{"formula": "PbGe2Br6", "sg": "R-3m", "case": "neutral Br vacancy (site 1 of 3), 36-atom cell, from the pure elements", "xc": "SevenNet-l3i5 (machine-learned potential)", "remark": "doubtful: it includes the strain energy of another functional's geometry", "formation energy E_f [eV]": 2.21}
{"formula": "orthorhombic KCaClBr₂", "sg": "Cmcm", "case": "(110) surface, film 12.1 angstroms in thickness", "xc": "HSE06", "mean distance to the closest neighbouring atom [Å]": 2.849, "slab thickness between the outermost nuclei [Å]": 11.12, "smallest interatomic separation [Å]": 2.691}
{"formula": "KCrS2", "sg": "P-3m1", "case": "(11-20) surface, 3.6 Å film", "xc": "r2SCAN", "mean distance to the closest neighbouring atom [Å]": 2.422, "slab thickness between the outermost nuclei [Å]": 2.853, "smallest interatomic separation [Å]": 2.254}
{"formula": "Ti4Pd", "sg": "I4/mmm", "case": "(101) surface, 9.1 Å film", "xc": "PBEsol", "work function φ [eV]": 3.40}
{"formula": "monoclinic Pt₃S₃TeSe₂", "sg": "Cm", "xc": "rVV10", "volume [Å^3/atom]": 21.8}
{"formula": "tetragonal Ti₃MoNi₂", "sg": "P4/mmm", "xc": "PET-OMat-S (machine-learned potential)", "B_0 [GPa]": 155}
{"formula": "U2SO3Cl4", "sg": "R3m", "xc": "MACE-MPA-0+D3(BJ) (machine-learned potential)", "remark": "doubtful: the cell and its end members may not have kept one structure", "alloy formation enthalpy from the R3̄m parent compounds UO₂Cl₂ and US₂Cl₂ [meV atom⁻¹]": 32.59}
{"formula": "rhombohedral Ir₂Cu₃", "sg": "R3̄m", "case": "(101̄1) surface, film 4.6 angstroms in thickness", "xc": "SOGGA", "N(E) within ~0.2 eV of E_F [states/eV per atom]": 1.063}
{"formula": "V4C3", "sg": "R-3m", "case": "(11-20) surface, 7.2 Å film", "xc": "LDA", "N(E) within ~0.2 eV of E_F [states/eV per atom]": 0.746}
{"formula": "Rh₅Ge₃", "case": "(100) surface slab, about 14 Å thick, with palladium in place of the outermost rhodium", "xc": "r2SCAN", "N(E) within ~0.2 eV of E_F [states/eV per atom]": 0.535}
{"formula": "tetragonal RbCl₂F", "sg": "P4/mmm", "xc": "r2SCAN+rVV10", "volume [Å^3/atom]": 26.1}
{"formula": "monoclinic Zn₂Si₃O₈", "sg": "C2/m", "case": "neutral Zn vacancy defect (Vac_Zn), 26-atom simulation cell", "xc": "PBEsol", "mean radial shift ⟨Δr⟩ of the defect's first neighbours (negative if inward) [Å]": 0.095, "maximum atomic displacement in the host lattice [Å]": 0.870}